Simulation summary

| compound | case | theory | remark | mixing enthalpy ΔH_mix with respect to As4P3I3 and Sb4P3I3 in the same 2D structure [meV/atom] |
|---|---|---|---|---|
| SbAs3P3I3 | ultrathin sheet | GGA-PBEsol | doubtful: it includes the strain energy of another functional's geometry | 31.47 |